magnesium boron nitride (space group P63/mmc); DD-RSH-CAM; calculated excess of the least direct gap over the band gap by DD-RSH-CAM 0.00 eV
CdMgTe2 (space group P-4m2); DD-RSH-CAM with spin-orbit coupling; calculated excess of the least direct gap over the band gap by DD-RSH-CAM 0.00 eV
Al3ScN4 (space group Cm); DD-RSH-CAM; calculated excess of the least direct gap over the band gap by DD-RSH-CAM 0.04 eV
Zr3Ba4O10 (space group I4/mmm); DD-RSH-CAM with spin-orbit coupling; calculated excess of the least direct gap over the band gap by DD-RSH-CAM 0.24 eV